Ge3≡Ge• dangling bond near the GeO2/Ge(001) interface, 0.9 Å into the Ge from interface 1, total charge 0, reaction: Ge• + HF → Ge-F + H
functional: HSE06
remark: one path at one site in one model; a route with other bond changes is lower; more than one step, with one saddle converged; not checked against measurements
ΔETS vs. DB⁰ + HF(g): 1.79 eV